Relaxed structures from a DFT study of a free-standing 0.64 nm diameter [001] nanowire of Ni2Si (Pnma); 21 atoms per repeat

They can include metastable forms, forms that only their symmetry keeps from distorting, and reference structures, such as a clean host or a free molecule. Many lattices were held, and may come from another functional.

A wire (14 Ni and 7 Si atoms, spin-polarized), relaxed in r2SCAN:
21
Lattice="7.0085 0 0 0 16.8 0 0 -8.4 14.5492" pbc="T F F"
Ni 5.027 4.202 4.749
Ni 0.477 4.2 4.966
Si 2.77 4.201 5.213
Si 6.31 2.451 5.761
Si 6.31 5.95 5.761
Ni 4.051 2.409 6.166
Ni 4.051 5.993 6.168
Ni 1.538 2.468 6.337
Ni 1.538 5.932 6.337
Ni 5.391 4.2 7.04
Si 0.681 4.2 7.46
Ni 3.029 4.2 7.492
Ni 6.495 2.333 8.086
Ni 6.495 6.067 8.086
Si 4.193 2.369 8.424
Si 4.193 6.031 8.426
Ni 1.925 2.416 8.713
Ni 1.925 5.982 8.714
Ni 5.035 4.199 9.417
Ni 0.458 4.198 9.616
Si 2.759 4.199 9.837
